FeB-type MnB [Pnma], (001) surface plane, 6.1 Å film
functional: rev-vdW-DF2
DOS within ~0.2 eV of EF: 0.773 states/eV per atom
spin polarization P close to the Fermi level: 25.67 %
maximum spin magnetic moment on a single atom: 2.238 μB

In2Te3 [R-3m]
functional: PBE+D3(BJ)
DOS within ~0.2 eV of EF: 0.275 states/eV per atom

hexagonal NbSi2, (0001) surface plane, 4.4 Å film
functional: RPBE
DOS within ~0.2 eV of EF: 0.612 states/eV per atom

ZnCu4 [I4/m], (110) surface plane, 8.2 Å film
functional: DFT-PBEsol
DOS within ~0.2 eV of EF: 0.325 states/eV per atom